First-principles data

compound & space group & system & theory & remark & energy of substitution [eV] \\
\hline
A15 Mo$_{3}$Si & - & Cu replacing Mo, site fraction 1/24 & DFT-LDA & doubtful: it includes the strain energy of another functional's geometry & 1.90 \\
Ge$_{4}$Si$_{3}$Sn$_{5}$ & P3m1 & Mn replacing Si (next to 3 Ge and 1 Sn), site fraction 1/9 & r2SCAN+rVV10 & doubtful & 0.61 \\
CNb$_{2}$ & Pnma & Pb replacing Nb (site 2 of 2), site fraction 1/16 & r2SCAN+SOC & - & 4.33 \\
GaAlB2As4 & Amm2 & Pb substituting for Ga, 1 in 4 & HSE06 hybrid DFT & doubtful: it includes the strain energy of another functional's geometry & 3.02 \\
MoTa$_{2}$W$_{2}$ & R$\bar{3}$m & vanadium replacing W, site fraction 1/14 & SevenNet-l3i5 (machine-learned potential) & - & 0.24 \\
Nb$_{3}$Rh & Pm$\bar{3}$n & Hf replacing Nb, site fraction 1/24 & N12 & doubtful: it includes the strain energy of another functional's geometry & -0.22 \\
HfSi$_{4}$TiW$_{2}$ & Pm & Ga replacing Si (site 1 of 4), site fraction 1/16 & r2SCAN+SOC & doubtful: it includes the strain energy of another functional's geometry & 0.74 \\
N$_{2}$Si & Pa$\bar{3}$ & Cr replacing Si, site fraction 1/16 & DFT (PBEsol) & - & 2.92 \\
Si$_{3}$Ti$_{2}$ & Fmmm & Sc replacing Ti (11-fold site), site fraction 1/12 & r2SCAN+SOC & - & -0.26 \\
Ca$_{8}$Mg$_{4}$Sr & C2/m & Hf replacing Ca (14-fold site), site fraction 1/16 & HSE06 hybrid DFT & doubtful: it includes the strain energy of another functional's geometry & 2.27 \\
B$_{4}$Co$_{5}$Hf$_{2}$ & Fmmm & Mn replacing Co (site 1 of 3), site fraction 1/15 & HSE06 hybrid DFT & - & 1.67 \\
Au4Ag5InSn2 & P3m1 & Ga substituting for Sn (site 1 of 2), 1 in 8 & HSE06 hybrid DFT & - & -0.50 \\
beta-P$_{2}$Zn & - & Ni replacing P (site 3 of 4), site fraction 1/16 & r2SCAN meta-GGA & - & 2.31 \\
PtSr$_{3}$ & P312 & K replacing Sr, site fraction 1/18 & DFT (PBEsol) & - & 0.98 \\
Bi$_{3}$InS$_{6}$ & Cmc2$_{1}$ & F replacing S (site 1 of 4), site fraction 1/24 & r2SCAN+D3(BJ) & doubtful: it includes the strain energy of another functional's geometry & -1.52 \\
CuMoTi & P4/nmm & Ta replacing Ti, site fraction 1/8 & optB88-vdW & doubtful: it includes the strain energy of another functional's geometry & 0.51 \\
AlCTi$_{3}$ & R$\bar{3}$m & Nb replacing Al, site fraction 1/7 & HSE06 hybrid DFT & - & 1.49 \\
hexagonal CrSi$_{2}$ & - & W replacing Cr, site fraction 1/9 & HSE06 hybrid DFT & doubtful: it includes the strain energy of another functional's geometry & -0.45 \\
AgBiCu$_{4}$ & F$\bar{4}$3m & Ni replacing Cu, site fraction 1/16 & MS0 & doubtful: it includes the strain energy of another functional's geometry & 0.28 \\
SZr & P4/nmm & Ti replacing Zr, site fraction 1/16 & DFT (PBEsol) & - & 0.50 \\
AlInN$_{6}$Sc$_{4}$ & P3m1 & P replacing N (site 1 of 6), site fraction 1/24 & MACE-MPA-0+D3(BJ) (machine-learned potential) & - & 3.50 \\
Al$_{5}$Ga$_{2}$P$_{7}$ & R3m & Se replacing P (site 5 of 7), site fraction 1/21 & DFT-LDA & doubtful: it includes the strain energy of another functional's geometry & 0.56 \\
Ca$_{3}$PtZn$_{8}$ & R$\bar{3}$m & In replacing Zn (6-fold site), site fraction 1/32 & vdW-DF-cx & doubtful: it includes the strain energy of another functional's geometry & 0.41 \\
ZrTaSe4 & P-3m1 & S substituting for Se (next to 3 Ta), 1 in 16 & HSE06+D3(BJ) & - & -0.40 \\
HfMo$_{3}$Si$_{8}$Ti$_{4}$ & Pmm2 & Ga replacing Si (site 2 of 4), site fraction 1/16 & PET-OMAD-S (machine-learned potential) & - & 0.31 \\
InIr$_{2}$W & P4/mmm & Pb replacing In, site fraction 1/8 & DFT-LDA & doubtful: it includes the strain energy of another functional's geometry & 1.74 \\
MoN & Pm$\bar{3}$m & O replacing N, site fraction 1/12 & MS-B86bl & doubtful: it includes the strain energy of another functional's geometry & -2.50 \\
CaO$_{7}$Ti$_{2}$Zr & C2 & P replacing O (site 3 of 4), site fraction 1/21 & DFT-LDA & doubtful: it includes the strain energy of another functional's geometry & 6.52 \\
Sc2AuAg3 & P4mm & Ga substituting for Au, 1 in 4 & r2SCAN meta-GGA & doubtful & 0.75 \\
Al$_{2}$C$_{4}$Ta$_{5}$Zr & P$\bar{3}$m1 & vanadium replacing Ta (site 3 of 3), site fraction 1/20 & optPBE-vdW & - & 0.61 \\
Sr2Cu4GeP3 & P-4m2 & Sb substituting for P (4-fold site), 1 in 12 & r2SCAN meta-GGA & - & 0.37 \\
CdMgO$_{8}$Zn$_{6}$ & Pm & P replacing O (site 5 of 8), site fraction 1/16 & DFT (PBEsol) & - & 4.52 \\